Calculated properties

crystal & space group & method & result \\
\hline
Ga5Sn2 & C2/m & r2SCAN & average Bader volume of Ga 19.8 Å^3; average Bader volume of Sn 26.5 Å^3 \\
YTi$_2$Zn$_9$ & R$\bar{3}$m, #166 & r2SCAN & average Bader volume of Y 15.9 Å^3; average Bader volume of Ti 13.2 Å^3; average Bader volume of Zn 16.1 Å^3 \\
MgRhPdGe & F-43m & r2SCAN & average Bader volume of Mg 5.0 Å^3; average Bader volume of Rh 19.5 Å^3; average Bader volume of Pd 18.5 Å^3; average Bader volume of Ge 14.9 Å^3 \\
KNaY$_2$F$_8$ & Pmmm, #47 & r2SCAN & average Bader volume of K 16.7 Å^3; average Bader volume of Na 8.8 Å^3; average Bader volume of Y 12.1 Å^3; average Bader volume of F 14.8 Å^3 \\
LaTiN$_2$ & Pmmn, #59 & r2SCAN & average Bader volume of La 19.7 Å^3; average Bader volume of Ti 8.2 Å^3; average Bader volume of N 14.0 Å^3 \\
SnN$_7$H$_{16}$Se$_3$ & P$\bar{1}$, #2 & r2SCAN+rVV10 & average Bader volume of Sn 20.6 Å^3; average Bader volume of N 14.2 Å^3; average Bader volume of H 3.4 Å^3; average Bader volume of Se 37.5 Å^3 \\
Cs$_3$LaCe$_2$Te$_6$ & C2/m, #12 & r2SCAN+rVV10 & average Bader volume of Cs 41.1 Å^3; average Bader volume of La 24.0 Å^3; average Bader volume of Ce 23.3 Å^3; average Bader volume of Te 52.2 Å^3 \\
C$_{20}$H$_{12}$O$_5$W & P$\bar{1}$, #2 & r2SCAN+rVV10 & average Bader volume of W 13.0 Å^3; average Bader volume of H 6.7 Å^3; average Bader volume of C 11.0 Å^3; average Bader volume of O 18.8 Å^3 \\
Ba8Bi5Te & I-4 & r2SCAN+rVV10 & average Bader volume of Ba 31.2 Å^3; average Bader volume of Bi 57.5 Å^3; average Bader volume of Te 53.6 Å^3 \\
ZnMgKCl5 & C2/c & r2SCAN+rVV10 & average Bader volume of K 21.1 Å^3; average Bader volume of Mg 5.6 Å^3; average Bader volume of Zn 12.5 Å^3; average Bader volume of Cl 32.0 Å^3 \\
CaPd$_2$Bi$_3$ & Pmc2$_1$, #26 & r2SCAN+rVV10 & average Bader volume of Ca 14.1 Å^3; average Bader volume of Pd 23.1 Å^3; average Bader volume of Bi 28.2 Å^3 \\
Pd$_4$Ag$_4$Au$_5$ & I4/m, #87 & r2SCAN & average Bader volume of Pd 16.0 Å^3; average Bader volume of Ag 15.2 Å^3; average Bader volume of Au 18.1 Å^3 \\
BaSrPdF$_6$ & Aea2, #41 & r2SCAN & average Bader volume of Ba 23.5 Å^3; average Bader volume of Sr 17.0 Å^3; average Bader volume of Pd 18.1 Å^3; average Bader volume of F 15.2 Å^3 \\
LaPdGeSi$_2$ & I4mm, #107 & r2SCAN & average Bader volume of La 21.4 Å^3; average Bader volume of Pd 20.6 Å^3; average Bader volume of Ge 19.8 Å^3; average Bader volume of Si 16.8 Å^3 \\
C$_4$H$_{16}$Cl$_2$N$_8$NiS$_4$ & I4, #79 & r2SCAN+rVV10 & average Bader volume of Ni 10.6 Å^3; average Bader volume of C 6.9 Å^3; average Bader volume of N 17.0 Å^3; average Bader volume of H 3.2 Å^3; average Bader volume of S 26.6 Å^3; average Bader volume of Cl 28.8 Å^3 \\
Rh$_2$InSn & P4/mmm, #123 & r2SCAN & average Bader volume of Rh 17.8 Å^3; average Bader volume of In 14.8 Å^3; average Bader volume of Sn 16.3 Å^3 \\
SrAgSeBr & R$\bar{3}$m, #166 & r2SCAN+rVV10 & average Bader volume of Ag 21.8 Å^3; average Bader volume of Sr 19.1 Å^3; average Bader volume of Se 30.6 Å^3; average Bader volume of Br 42.2 Å^3 \\
Bi$_2$SnS$_4$ & C2/m, #12 & r2SCAN+rVV10 & average Bader volume of Bi 22.3 Å^3; average Bader volume of Sn 22.6 Å^3; average Bader volume of S 30.6 Å^3 \\
V$_4$WFe & P4/mmm, #123 & r2SCAN & average Bader volume of V 11.6 Å^3; average Bader volume of W 18.8 Å^3; average Bader volume of Fe 15.3 Å^3 \\
Tl$_3$AcU$_2$Te$_6$ & C2/m, #12 & r2SCAN+rVV10 & average Bader volume of Tl 32.8 Å^3; average Bader volume of Ac 27.4 Å^3; average Bader volume of U 24.8 Å^3; average Bader volume of Te 44.8 Å^3 \\
TaV$_5$S$_2$ & Immm, #71 & r2SCAN & average Bader volume of Ta 19.2 Å^3; average Bader volume of V 11.5 Å^3; average Bader volume of S 16.8 Å^3 \\
C$_{14}$H$_{20}$CoSi$_2$ & P2$_1$, #4 & r2SCAN+rVV10 & average Bader volume of Co 10.9 Å^3; average Bader volume of Si 9.0 Å^3; average Bader volume of C 12.3 Å^3; average Bader volume of H 7.1 Å^3 \\
thorium digermanide (ThGe$_2$) & Cmmm, #65 & r2SCAN & average Bader volume of Th 23.1 Å^3; average Bader volume of Ge 23.7 Å^3 \\
La$_3$PdIn$_5$ & P$\bar{6}$2m, #189 & r2SCAN & average Bader volume of La 24.9 Å^3; average Bader volume of Pd 24.7 Å^3; average Bader volume of In 28.8 Å^3 \\
U$_2$RuC$_2$ & I4/mmm, #139 & r2SCAN & average Bader volume of U 17.0 Å^3; average Bader volume of Ru 18.4 Å^3; average Bader volume of C 11.0 Å^3 \\
K$_2$CdMnBr$_6$ & P2$_1$/c, #14 & r2SCAN+U+rVV10 & average Bader volume of K 21.2 Å^3; average Bader volume of Cd 17.0 Å^3; average Bader volume of Mn 12.3 Å^3; average Bader volume of Br 36.8 Å^3 \\
V$_3$Ir$_2$Ga$_3$ & P$\bar{6}$2m, #189 & r2SCAN & average Bader volume of V 10.0 Å^3; average Bader volume of Ir 19.6 Å^3; average Bader volume of Ga 15.8 Å^3 \\
Cd3(AsO4)2 & P21/c & r2SCAN & average Bader volume of Cd 15.8 Å^3; average Bader volume of As 7.7 Å^3; average Bader volume of O 15.1 Å^3 \\
Ba$_2$NiF$_6$ & Cmce, #64 & r2SCAN+U & average Bader volume of Ba 23.9 Å^3; average Bader volume of Ni 11.9 Å^3; average Bader volume of F 16.1 Å^3 \\
Sr11P10 & I4/mmm & r2SCAN+rVV10 & average Bader volume of Sr 19.7 Å^3; average Bader volume of P 33.6 Å^3 \\
Mg$_2$Ag$_5$In & Pbam, #55 & r2SCAN & average Bader volume of Mg 6.3 Å^3; average Bader volume of Ag 22.2 Å^3; average Bader volume of In 21.9 Å^3 \\
Hf3Mn2Pt & P4/mmm & r2SCAN & average Bader volume of Hf 13.9 Å^3; average Bader volume of Mn 17.0 Å^3; average Bader volume of Pt 22.5 Å^3 \\